Calculated properties

| formula | space group | functional | result |
|---|---|---|---|
| trigonal Li5Cu2Si2 | #164 | r2SCAN meta-GGA | volume 12.9 A^3/atom |
| rhombohedral Mg2Mo3O8 | #160 | r2SCAN meta-GGA | formation energy per atom -2.34 eV/atom |